Calculated properties

Al₃NiCu (Cmcm) by MACE-MPA-0 (machine-learned potential) → E_form -0.31 eV atom⁻¹